Calculations on Ba2Pd6SnAs [R-3m, rhombohedral] with r2SCAN yield an absorption of a small sphere in water (400 to 700 nm) of 21 μm²/μm³ and an absorption of a small sphere in water (700 to 1350 nm) of 6.9 μm²/μm³.